Simulation summary

N2O(ads) on Rh(111) (1.9 CH3C5H4/nm² preadsorbed), 1.57 nm² cell by rev-vdW-DF2 (remark: this method missed its lab check on clean surfaces) → adsorption energy (negative if bound) -0.83 eV
N2H4 adsorbed on Ru(0001) precovered with trimethylenemethane at 2.0 per nm², 1.02 nm² cell, tmm: trimethylenemethane by RPBE//rev-vdW-DF2 (remark: the same calculation in rev-vdW-DF2 missed its lab check on clean surfaces) → adsorption energy (negative if bound) -0.27 eV, change in adsorption energy from the clean surface (positive if weaker) 0.52 eV